DFT results

Crystal; Space group; Case; Functional; Remark; Electronic DOS in a window of about ±0.4 eV centered on the Fermi energy [states/eV per atom]
SnAgIn₂Au; Amm2, No. 38; -; PBE; doubtful; 0.380
Ge₃C; C2/m, No. 12; -; PBEsol; -; 0.084
MoW₂Ta₂; I4mm, No. 107; point defect Nb_Ta (next to 4 Mo, 5 Ta and 5 W), 10% Nb-doped, under +3% (001) epitaxial strain; r2SCAN; -; 0.568
InZr₂C MAX phase; -; -; PBE; -; 0.334